r2SCAN+rVV10 gives ordered FrBr<sub>0.375</sub>Cl<sub>0.625</sub> (space group R-3m, no. 166) a mean Bader charge (Fr) of 0.86 e, a mean Bader charge (Br) of -0.84 e and a mean Bader charge (Cl) of -0.87 e. r2SCAN predicts that Au<sub>5</sub>GaPd<sub>4</sub> (space group C2/m, no. 12) has an absorption of a small sphere in water (400 to 700 nm) of 21 μm²/μm³ and an absorption of a small sphere in water (700 to 1350 nm) of 4.5 μm²/μm³. r2SCAN gives Co<sub>2</sub>InIr<sub>2</sub>ZnZr<sub>2</sub> (space group P-4m2, no. 115) a field gradient Vzz (Co) of -0.53 ×10²¹ V/m², a field gradient's asymmetry (Co) of 0.25, a quadrupole coupling size (Co) of 5.36 MHz, a highest NQR line (Co) of 1.14 MHz, a field gradient Vzz (Zn) of 0.41 ×10²¹ V/m² and a field gradient's asymmetry (Zn) of 0.00. r2SCAN predicts that ScTaCr4 (space group F-43m) has a states at the Fermi level of 0.44 per eV per atom. r2SCAN+rVV10 predicts that Cl<sub>7</sub>Cs<sub>3</sub>Os (space group P4/mbm, no. 127) has an energy above hull of 36 meV/atom, a cohesive energy of 3.49 eV/atom, a density of 4.01 g/cm³ and a formation energy with spin-orbit coupling of -1.672 eV/atom. r2SCAN+U gives Bi6VO8(PO4)2 (space group C2) an elastic constant (C11) of 104 GPa, an elastic constant (C12) of 25.4 GPa, an elastic constant (C13) of 38.0 GPa, an elastic constant (C22) of 151 GPa, an elastic constant (C23) of 29.0 GPa and an elastic constant (C33) of 144 GPa. r2SCAN predicts that La<sub>8</sub>Pd<sub>2</sub>Ru (space group C2/m, no. 12) has a resistivity times mean free path along worst axis of 31.3 ×10⁻¹⁶ Ω m² and a spin polarisation of current of 11 %. r2SCAN gives AgAuLaY (space group F-43m, no. 216) a formation energy of -0.56 eV/atom. r2SCAN+rVV10 gives CsCuPaTe<sub>4</sub> (space group P2<sub>1</sub>/m, no. 11) a band centre from the Fermi level (filled shells, Pa 5f) of -1.53 eV, an electrons per atom (filled shells, Te 5s) of 1.7, a band centre from the Fermi level (filled shells, Te 5s) of -11.27 eV, an electrons per atom (filled shells, Te 5p) of 4.4 and a band centre from the Fermi level (filled shells, Te 5p) of -2.79 eV. r2SCAN predicts that Au<sub>3</sub>Ta (space group P4/mmm, no. 123) has an elastic constant (C11) of 232 GPa, an elastic constant (C12) of 132 GPa, an elastic constant (C13) of 157 GPa, an elastic constant (C33) of 205 GPa, an elastic constant (C44) of 56.7 GPa and an elastic constant (C66) of 32.5 GPa. r2SCAN gives Ac<sub>2</sub>LiNpS<sub>5</sub> (space group Cmc2<sub>1</sub>, no. 36) a mean Bader charge (Li) of 0.88 e, a mean Bader charge (Ac) of 2.08 e, a mean Bader charge (Np) of 1.86 e and a mean Bader charge (S) of -1.38 e. r2SCAN predicts that MgNiRhSc (space group P4mm, no. 99) has a field gradient Vzz (Sc) of 1.19 ×10²¹ V/m², a field gradient's asymmetry (Sc) of 0.00, a quadrupole coupling size (Sc) of 6.31 MHz, a highest NQR line (Sc) of 1.35 MHz, a field gradient Vzz (Mg) of 0.23 ×10²¹ V/m² and a field gradient's asymmetry (Mg) of 0.00.